DFT results

Ir2CoNi (I4/mmm); MACE-MPA-0 (machine-learned potential); formation energy 0.1 eV/atom
In2GaN3 (P-3m1); SevenNet-0 (machine-learned potential); mean atomic volume 12 Å3/atom
Ge8SiC (Imm2), As-for-Si substitution, sublattice concentration 1/5; r2SCAN+rVV10; DOS near E_F (about ±0.4 eV) 0.107 states/eV per atom
Sn2Te3 (R-3m), nanosheet, 2-layer stack; r2SCAN+rVV10 (remark: doubtful); DOS near E_F (about ±0.2 eV) 0.486 states/eV per atom
FePt2Ga (I4/mmm), (100) face, 3.9 Å thick film; r2SCAN meta-GGA (remark: doubtful); electron spin polarization in an energy window around E_F -39.83 %
B2 PdCu, Ta-for-Pd substitution, sublattice concentration 1/16; r2SCAN meta-GGA (remark: doubtful: the average over energy may be far from the value at the Fermi level itself, and can even change the other way); DOS near E_F (about ±0.4 eV) 0.414 states/eV per atom
MgAg5Ga6 (C2/m), neutral Mg antisite on the Ag site (next to 6 Ag and 6 Ga), 36-site supercell; r2SCAN+SOC; DOS near E_F (about ±0.4 eV) 0.321 states/eV per atom
MgLa14Bi (P4/mmm), neutral La vacancy (site 5 of 5), 32-site supercell; HSE06 hybrid DFT; DOS near E_F (about ±0.4 eV) 1.081 states/eV per atom
Pd6Cu5Ge, film, in (010) orientation,, around 13 Å in thickness, indices relative to the ordered structure's axes, outermost Cu exchanged for Ni; HSE06 hybrid DFT (remark: doubtful); work function Φ 4.5 eV
kieserite-type H2MnSeO5, neutral Mn antisite on the Se site, 36-site supercell; DD-RSH-CAM (remark: not the ground state); computed HOMO-LUMO energy gap ΔE_HL 2.488 eV; net spin magnetic moment per cell 21 μB; maximum local spin moment 4.413 μB
TiAg2Cu3Al4 (Cm), (010) face, 6.2 Å thick film; r2SCAN meta-GGA; mean distance to the closest neighbouring atom 2.527 angstrom; height difference between the highest and lowest nuclei in the film 4.769 angstrom; separation of the closest pair of atoms 2.397 angstrom
Sn2Sb2Te5 (P-3m1); rev-vdW-DF2; computed HOMO-LUMO energy gap ΔE_HL 0.136 eV